Calculated properties

crystal, symmetry, case, functional, remark, result
TaN, "P-62m, No. 189", "vacancy-mediated Al diffusion, on the Ta sublattice, in a pair with one Ta vacancy", optB86b-vdW on r2SCAN geometries, not checked against measurements; activation energies built on it missed their lab check, "migration barrier within the (001) plane 3.65 eV; upper limit on the migration energy for diffusion in all three dimensions 4.64 eV; highest transition-state energy among the impurity hops, referenced to the ground-state impurity–vacancy complex 0.50 eV"
alpha-quartz SiO2, P3221, "interstitial B, net spin 1 μB at charge 0 and 0 μB at charge -1, in a metastable form at charge -1", HSE06, one charge is never the lowest (negative U); a lower electronic state was found; one vibration describes it poorly; such values missed their lab check, "Huang–Rhys factor on the q = 0 potential energy surface, starting from the q = -1 structure 89; effective phonon energy at charge 0, 0/-1 configuration coordinate 24 meV; Huang–Rhys factor on the q = -1 potential energy surface, starting from the q = 0 structure 52; effective phonon energy at charge -1, 0/-1 configuration coordinate 40 meV; emission FWHM at 0 K for hole capture in charge state -1 0.64 eV"
a-InGaZnO4 with 6.9 surface OH sites per nm², -, "band of the symmetric C-H stretch of CH3 bonded to Al (2 modes per cell) at the reacting site after the step O-H* + AlMe3 → O-AlMe2* + CH4, in-plane cell area of 1.2 nm²", rev-vdW-DF2, "one small patch, and a learned potential made the glass; the product may have lower forms", average length of the stretching bonds 1.106 angstrom
Mo(N(CH3)2)4 adsorbed on Mo(321) precovered with 16.2 B per nm², -, 1.67 nm² cell, RPBE//rev-vdW-DF2, "the same calculation in rev-vdW-DF2 missed its lab check on clean surfaces; includes a transfer of charge that depends on the cell, and is probably overstated", adsorption energy E_ads (negative = bound) 0.09 eV
SiH4(ads) on Mo3Si(110) with Si termination and a precoverage of 8.9 Si/nm², -, in-plane cell area 1.35 nm², optB88-vdW//rev-vdW-DF2, the same calculation in rev-vdW-DF2 missed its lab check on clean surfaces, adsorption energy E_ads (negative = bound) -0.34 eV
amorphous ternary oxide containing indium and gallium in a mole ratio of 2 to 1, -, "H atom (neighbours In at 1.86 Å (which has 6 O), In at 2.11 Å (3 O); nearest O at 2.47 and 2.62 Å) at an O vacancy with one H 2.6 Å away (charge -1; as H on metal; the missing O was bonded to 2 In and 1 Ga; the metals nearest to the vacant site are In at 1.4 Å, In at 1.9 Å, Ga at 2.2 Å, In at 3.4 Å and In at 3.4 Å)", r²SCAN, "such values missed their lab check, which had only other elements; a learned potential made the glass; metals trap two of the electrons, and in HSE06 such forms are almost never as stable as charge +1", quadrupolar coupling C_Q(²H) 0.040 MHz; electric-field-gradient (EFG) asymmetry η 0.19
clean Cu(111), -, "band of the antisymmetric deformation of CH3 bonded to N (the higher in wavenumber of 2 such; 2 modes per cell) at the reacting site after the step SiMe3(NMe2) → SiMe3* + NMe2*, in-plane cell area of 0.9 nm²", r2SCAN+rVV10, such values missed their lab check in r2SCAN+rVV10; the product may have lower forms, ν̃_harm of the band's lowest-wavenumber component 1470 cm-1; highest harmonic frequency in the band 1485 cm-1
"a-HfO2 carrying 6.7 OH nm⁻², 3.3 nm⁻² of which were then replaced by F", -, "recoil ejection of F from the surface, outward normal impulse on the fluorine atom, bound to the surface via 2 hafnium neighbors and recessed 1.93 Å from the highest atom, 1.19 nm² simulation cell at 0 K", r2SCAN molecular dynamics, "not checked against measurements; the fragment may still share charge with the slab where its flight was stopped; a learned potential made the glass; from the kinematics of one elastic head-on hit from behind, so not a sputtering threshold", minimum He ion energy needed to transfer the threshold recoil energy 16.7 eV; minimum Ne ion energy needed to transfer the threshold recoil energy 9.64 eV; minimum Ar ion energy needed to transfer the threshold recoil energy 11.0 eV; minimum Kr ion energy needed to transfer the threshold recoil energy 16.0 eV; minimum Xe ion energy needed to transfer the threshold recoil energy 21.8 eV; electron beam energy at the knock-on threshold 77.5 keV
C_O point defect close to the interface of amorphous Al2O3 on amorphous InGaZnO4, -, "d_int = 0.1 Å (in a-InGaZnO4, from interface #2)", TASK, one site in one model; a metastable level in HSE06; the same calculation in HSE06 missed its lab check, +1/0 CTL referenced to the VBM of amorphous InGaZnO4 1.43 eV
IrSi, "Pnma, No. 62", "vacancy-mediated Cd diffusion, Si sublattice, paired with V_Si, lattice parameters b < a < c", r²SCAN, this method missed its lab check; an upper bound, diffusion activation energy at constant vacancy concentration 0.93 eV
ZrHfO4, "Pc, No. 7", "Al_Zr–V_O pair, polar orthorhombic phase, Hf and Zr in alternate (001) planes, charge 0, spin 1/2, on the O site with 2 Hf and 2 Zr at a mean 2.19 Å, about C1 symmetry, nucleus: Al with 6 O at 1.90 to 2.14 Å, part of the defect, 3.8 Å from the atom with the most spin", DD-PBE0 on HSE06 geometries, -, ²⁷Al nuclear quadrupole coupling constant (NQCC) -4.19 MHz; Voronoi spin population of the atom 0.002 electrons
Al3Ni2, "P-3m1, No. 164", "P interstitial migration, P sitting on an Al site, Al displaced, lowest-diffusivity direction, parallel to [001]", r2SCAN+rVV10 + harmonic transition-state theory on rescaled r2SCAN geometries and vibrations, "not checked against measurements; one saddle of the network is mostly a move of host atoms, with an assumed prefactor; most of the impurity would be trapped at vacancies, so a measured diffusivity would be lower", log₁₀[D(100 °C)/(m² s⁻¹)] -43.7; log₁₀[D(400 °C)/(m² s⁻¹)] -26.6; log₁₀[D(800 °C)/(m² s⁻¹)] -18.7; apparent activation energy of the diffusion coefficient at 400 °C 2.83 eV; common logarithm of the diffusion frequency factor D₀ in m²/s at 400 °C -5.4
gaseous RhCl(CO), -, name: carbonylchlororhodium, binary-encounter-Bethe (BEB) theory on G0W0 levels//ωB97X-D3(BJ), not checked against measurements; a ground state's spin is unsure, electron-impact total ionization cross section (TICS) at 70 eV 12.4 Å²; electron-impact total ionization cross section (TICS) at 100 eV 12.2 Å²; electron-impact total ionization cross section (TICS) at 200 eV 9.94 Å²; electron-impact total ionization cross section (TICS) at 500 eV 5.99 Å²; electron-impact total ionization cross section (TICS) at 1000 eV 3.67 Å²
pre-reactive complex for the protonolysis reaction WO2Cl2 + H2O2 → WO2(OOH)Cl + HCl in the gas phase, -, 2S+1 = 1, PW6B95-D3(BJ)//ωB97X-D3(BJ), not checked against measurements, "enthalpy minus the summed enthalpies of the isolated reactants, all at 298 K -41.1 kJ/mol"
aqueous oxidation of the Si-H bond of SiH2(CH3)-H (a cluster model of hydrogen-rich SiC or SiCO) by peracetic acid, -, "3 additional explicit water molecules, 1 M etchant, stepwise oxidation", PBE0-D3(BJ)/SMD//B3LYP-D4, this method missed its lab check; the change with temperature is unreliable, decadic logarithm of the Eyring–Polanyi rate per bond in s⁻¹ at 80 °C with etchant at 1 mol dm⁻³ -7.1
amorphous ternary oxide containing indium and zinc in a mole ratio of 1 to 1, -, "O atom (bonded to 3 In and 1 Zn; 3.97 Å from the defect) at an O vacancy with one H 3.6 Å away (charge -1; as H on metal; the missing O was bonded to 1 In and 3 Zn; the metals nearest to the vacant site are In at 2.0 Å, Zn at 2.1 Å, In at 2.4 Å, In at 2.6 Å and Zn at 3.1 Å)", LAK on r2SCAN geometries, "such values missed their lab check; a learned potential made the glass; it may ionize in a larger cell; metals trap two of the electrons, and in HSE06 such forms are almost never as stable as charge +1", ¹⁷O C_Q -2.08 MHz
vertically stacked bilayer of SnSSe over ZrS2 (SnSSe ordered S-Sn-Se from below) in AbC AbC stacking, -, "registry given bottom first, anions in caps, strained to a shared lattice constant a", HSE06-D3(BJ) on r2SCAN+rVV10 geometries, not checked against measurements, potential step ΔV (upper minus lower vacuum) 280.8 mV
Ni occupying Ru sites at the coincidence-lattice interface of RuAl(110) against Ta-terminated TaN(0001) (WC structure), -, "solute on the most compressed Ru site, one per 1.51 nm², 6:10 cell match, 24.7° rotation, TaN strain 1.6% and -0.5%", r²SCAN, "not checked against measurements; an idealized interface, with no sites tried inside the TaN", E_seg vs. substitutional solute in bulk RuAl (E_seg < 0: segregation favored) 0.23 eV
gas-phase ligand exchange MoH2(EtCp)2 + SiH3N(CH3)2 → MoH(N(CH3)2)(EtCp)2 + SiH4, -, -, ωB97M-V//ωB97X-D3(BJ), not checked against measurements, enthalpy of reaction at 298 K 78.6 kJ/mol; ΔG of reaction at 100 °C and 1 bar 99.5 kJ/mol; ΔG of reaction at 200 °C and 1 bar 104.9 kJ/mol; ΔG of reaction at 300 °C and 1 bar 110.1 kJ/mol; ΔG of reaction at 400 °C and 1 bar 115.3 kJ/mol
α-Al2O3, "R-3c, No. 167", "Mo_i, charge +2, spin 1, about S6 symmetry, nucleus: Mo with 6 O at 2.07 Å and 2 Al at 2.30 Å, part of the defect and with the most spin", DD-PBE0 on HSE06 geometries, "transition-metal guests' couplings missed their lab check; the orbital term is left out, and may be large", ⁹⁵Mo Fermi-contact hyperfine constant 113 MHz; molybdenum-95 axial hyperfine coupling b (A∥ = a + 2b) 11.3 MHz
Br/Pd(111) with 15.3 Br atoms nm⁻² adsorbed on the originally clean surface, -, "removal of one surface atom as PdBr2(g), surface area of 0.79 nm² per cell", r2SCAN+rVV10, "not checked against measurements; a rebuilt layer, which a real surface needn't reach; an upper bound; its electronic state is in doubt; r2SCAN+rVV10's magnetism here may be an artefact", "energy required for removal at the least strongly held site found, any ligands being taken from the surface 3.35 eV"
SiC, "P63mc, No. 186", "As_Si at a 90° Si-core Shockley partial on the (0001) basal plane, 4H polytype, Burgers vector 1/3⟨1-100⟩, line along ⟨11-20⟩, glide plane (0001), core structure: glide set, with the double-period reconstruction, one defect per 12.3 Å of line", HSE06 on r2SCAN geometries, the same calculation in r2SCAN missed its lab check in Si, binding energy to the dislocation in charge state +1 (positive = attractive) 0.89 eV
amorphous In-Ga-Zn-O (In:Ga:Zn = 1:3:6), -, "Zn atom (bonded to 4 O; 3.46 Å from the defect) at an O vacancy (charge 0; the missing O was bonded to 2 Ga and 1 Zn; nearest metals Ga at 1.5 Å, Ga at 1.6 Å, Zn at 2.4 Å, Ga at 3.3 Å and Zn at 3.5 Å)", HSE06 on r2SCAN geometries, such values missed their lab check; a learned potential made the glass, C_Q(⁶⁷Zn) 26.8 MHz
rutile SnO2, "P42/mnm, No. 136", "Hg_Sn, charge +1, spin 1/2, about C2h symmetry, nucleus: Hg with 6 O at 2.04 to 2.21 Å, part of the defect, 2.21 Å from the atom with the most spin", DD-PBE0 on HSE06 geometries, -, Voronoi spin population of the atom 0.160 electrons
diamond C(111):H surface (one H per top-layer C), -, "band of the antisymmetric N-C stretch of CH3 bonded to N (mixed with the rock of CH3 bonded to N; 3 modes per cell) at the reacting site after the step C-H* + Hf(NMe2)4 → C-Hf(NMe2)3* + HNMe2, in-plane cell area of 0.9 nm²", PBEsol, not checked against measurements; the product may have lower forms, IR intensity per cell with the field normal to the surface 4.9 km/mol
W occupying Sc sites at the coincidence-lattice interface of Al3Sc(111) against N-terminated TaN(0001) (WC structure), -, "area per solute 0.87 nm², supercell with 1:4 surface cells, rotation angle 0°, in-plane strains in TaN of -1.6% and -1.6%", r²SCAN, "not checked against measurements; an idealized interface, with no sites tried inside the TaN; the conductor would break within itself first; the fracture surfaces are metastable", "E_seg,FS (substitutional site in bulk Al3Sc, solute on the Al3Sc fracture surface, negative if favourable) -1.19 eV"
a Si dangling bond (backed by three N) with added F near the interface of Si3N4 on the polar faces of GaN, -, "1.0 Å into the amorphous Si3N4 from interface 2, the N face, (000-1), of GaN against Si3N4", HSE06, "one site in one model; the site was built around H, so may be tight; a lower structure may be missing; not checked against measurements", "E_b,F (positive if bound) w.r.t. interstitial F 4.7 Å into amorphous Si3N4 at E_F = E_V(GaN) 3.48 eV; binding energy of F relative to an interstitial F 4.7 Å into the amorphous Si3N4, E_F at the GaN midgap (positive = bound) 2.55 eV; fluorine binding energy relative to the interstitial 4.7 Å inside amorphous Si3N4, with the Fermi level at the GaN conduction band minimum (positive if bound) 2.40 eV"
monoclinic ZrO2, -, "Ga_Zr–Ta_Zr pair, charge -1, spin 1/2, about C1 symmetry, nucleus: O with 1 Ga at 2.07 Å, 2 Zr at 2.17 to 2.42 Å and 1 Ta at 2.22 Å, 2.22 Å from the atom with the most spin", HSE06, -, "a_iso(¹⁷O) 0.16 MHz; axial component of the ¹⁷O hyperfine tensor, (A∥ − A_iso)/2 -3.24 MHz; electric quadrupole interaction constant eQV_zz/h of O-17 -2.53 MHz; EFG asymmetry (V_xx − V_yy)/V_zz 0.71; Voronoi spin population of the atom 0.029 electrons; N_p↑ − N_p↓ in the atom's PAW sphere 0.005 electrons"
interstitially incorporated Ga in amorphous LaAlO3, -, "charge +3, Fermi level at the gap centre, ⟨lowest-energy site⟩ averaged over the simulation cells", DD-PBE0 on r2SCAN geometries, not checked against measurements; a learned potential made the glass; the glass settled further in some cells, solution energy relative to a free Ga atom -3.41 eV
amorphous ternary oxide containing indium and zinc in a mole ratio of 2 to 1, -, "O atom (bonded to 3 In and 1 Zn; 3.75 Å from the defect) at an O vacancy (charge +2; the missing O was bonded to 4 In; nearest metals In at 2.4 Å, In at 2.4 Å, In at 2.7 Å, In at 2.9 Å and Zn at 3.6 Å)", LAK on r2SCAN geometries, such values missed their lab check; a learned potential made the glass, ¹⁷O C_Q 3.03 MHz
reaction Al(hfac)I2* → AlI2* + hfac* on Al/Cu-terminated θ-CuAl2(101), -, hfac: hexafluoroacetylacetonate, optB88-vdW//rev-vdW-DF2, this method puts whole depositions too far uphill; the surface itself rearranges, Δ_rE for separately adsorbed species 0.31 eV
ScF3(100) at its sixfold site, -, "reaction Sc* + F* + Ga(NMe2)3(g) → Sc(NMe2)* + GaF(NMe2)2(g) at a top Sc atom (originally bonded to 6 F), 1.62 nm² cell", r2SCAN+rVV10, not checked against measurements, reaction energy ΔE for taking up the ligand 0.37 eV